Computed values

Me3SiCl on pristine TaC(100), non-dissociative adsorption, θ = 0.78 nm⁻² by r2SCAN+rVV10 (remark: at best metastable, as a reacted form is lower in r2SCAN+rVV10) → E_def,surf 0.04 eV, adsorbate contribution to the deformation energy 0.06 eV, ΔE_int of the deformed adsorbate and slab -0.88 eV, ΔEc,nl on adsorption (nonlocal dispersion term) -0.45 eV
SiMe3Cl adsorbed on hydroxylated α-Al2O3(1-102), with 4.1 terminal OH and 4.1 bridging OH per nm², non-dissociative adsorption, θ = 0.82 nm⁻² by r2SCAN+rVV10 (remark: at best metastable, as a reacted form is lower in r2SCAN+rVV10) → E_def,surf 0.21 eV, adsorbate contribution to the deformation energy 0.06 eV, ΔE_int of the deformed adsorbate and slab -0.83 eV, ΔEc,nl on adsorption (nonlocal dispersion term) -0.42 eV
N2 adsorbed on chlorinated rutile TiO2(110), with 2.6 terminal Cl and 2.6 bridging Cl per nm², coverage 0.87 per nm², intact by r2SCAN+rVV10 → E_def,surf 0.04 eV, adsorbate contribution to the deformation energy 0.00 eV, ΔE_int of the deformed adsorbate and slab -0.47 eV, ΔEc,nl on adsorption (nonlocal dispersion term) -0.17 eV, change in zero-point vibrational energy on adsorption 0.05 eV, highest harmonic vibrational frequency of the adsorbate 2436 1/cm
EtOH adsorbed on bare rutile GeO2(110), non-dissociative adsorption, θ = 0.93 nm⁻² by r2SCAN+rVV10 → E_def,surf 0.51 eV, adsorbate contribution to the deformation energy 0.19 eV, ΔE_int of the deformed adsorbate and slab -2.56 eV, ΔEc,nl on adsorption (nonlocal dispersion term) -0.35 eV
InMe3 adsorbed on bare tetragonal SrTiO3(001), SrO-ended, non-dissociative adsorption, θ = 0.83 nm⁻² by r2SCAN+rVV10 (remark: the real surface's reconstruction is left out) → E_def,surf 0.20 eV, adsorbate contribution to the deformation energy 0.33 eV, ΔE_int of the deformed adsorbate and slab -2.74 eV, ΔEc,nl on adsorption (nonlocal dispersion term) -0.41 eV
SiH₂Cl₂ adsorbed on GaN(101̄0) with one NH₂ on each top Ga and one H on each top N, non-dissociative adsorption, θ = 1.01 nm⁻² by r2SCAN+rVV10 → E_def,surf 1.44 eV, adsorbate contribution to the deformation energy 2.86 eV, ΔE_int of the deformed adsorbate and slab -5.54 eV, ΔEc,nl on adsorption (nonlocal dispersion term) -0.41 eV, change in zero-point vibrational energy on adsorption 0.08 eV, highest harmonic vibrational frequency of the adsorbate 2284 1/cm
W(CO)₆ on the bare GaAs(110) surface, non-dissociative adsorption, θ = 0.74 nm⁻² by r2SCAN+rVV10 → E_def,surf 0.01 eV, adsorbate contribution to the deformation energy 0.01 eV, ΔE_int of the deformed adsorbate and slab -0.60 eV, ΔEc,nl on adsorption (nonlocal dispersion term) -0.38 eV
Hf(NEtMe)4 adsorbed on Si(111), with one Cl on each top Si atom, non-dissociative adsorption, θ = 0.65 nm⁻² by r2SCAN+rVV10 (remark: the gap nearly closes, so it's sensitive to the cell and method) → E_def,surf 0.01 eV, adsorbate contribution to the deformation energy 0.06 eV, ΔE_int of the deformed adsorbate and slab -0.72 eV, ΔEc,nl on adsorption (nonlocal dispersion term) -0.55 eV
CoCp2 adsorbed on hydroxylated wurtzite ZnO(0001), with 5.6 bridging OH per nm², coverage 0.92 per nm², intact by r2SCAN+rVV10 (remark: the slab has an unscreened polarization field; at best metastable, as a reacted form is lower in r2SCAN+rVV10) → E_def,surf 0.02 eV, adsorbate contribution to the deformation energy 0.00 eV, ΔE_int of the deformed adsorbate and slab -0.78 eV, ΔEc,nl on adsorption (nonlocal dispersion term) -0.49 eV
AlMe2(OiPr) adsorbed on bare Cu2O(111), coverage 0.81 per nm², intact by r2SCAN+rVV10 (remark: at best metastable, as a reacted form is lower in r2SCAN+rVV10) → E_def,surf 0.56 eV, adsorbate contribution to the deformation energy 0.91 eV, ΔE_int of the deformed adsorbate and slab -4.53 eV, ΔEc,nl on adsorption (nonlocal dispersion term) -0.57 eV
CpZr(NMe2)3 adsorbed on clean Cu(100), non-dissociative adsorption, θ = 0.99 nm⁻² by r2SCAN+rVV10 → E_def,surf 0.53 eV, adsorbate contribution to the deformation energy 1.12 eV, ΔE_int of the deformed adsorbate and slab -3.47 eV, ΔEc,nl on adsorption (nonlocal dispersion term) -1.24 eV
NH2 adsorbed on α-cristobalite SiO2(101) with 4.9 OCH3 per nm², coverage 0.61 per nm², intact by r2SCAN+rVV10 (remark: at best metastable, as a reacted form is lower in r2SCAN+rVV10) → E_def,surf 0.04 eV, adsorbate contribution to the deformation energy 0.01 eV, ΔE_int of the deformed adsorbate and slab -0.38 eV, ΔEc,nl on adsorption (nonlocal dispersion term) -0.11 eV, change in zero-point vibrational energy on adsorption 0.07 eV, highest harmonic vibrational frequency of the adsorbate 3424 1/cm